| Formula | Space group | System | Method | Result |
|---|---|---|---|---|
| Fe₂Mg (101̄0) surface | P6₃/mmc | t_film = 8.3 Å | HSE12 | DOS near EF (about ±0.2 eV) 0.232 states/eV per atom; near-EF spin polarization 32.31 %; maximum atom-resolved spin moment 3.216 Bohr magnetons |
| Ga₂HfZn₂ | Cmcm | - | DFT-r2SCAN | DOS near EF (about ±0.2 eV) 0.298 states/eV per atom |
| Co₃Ni₂Pt₃ (100) surface | Immm | t_film = 7.3 Å | DFT-HSE06 | DOS near EF (about ±0.2 eV) 0.281 states/eV per atom; near-EF spin polarization -19.99 %; maximum atom-resolved spin moment 2.366 Bohr magnetons |
| Ag₂Au | Immm | - | r²SCAN+SOC | DOS near EF (about ±0.2 eV) 0.252 states/eV per atom; average vF 12.06 10⁵ m/s |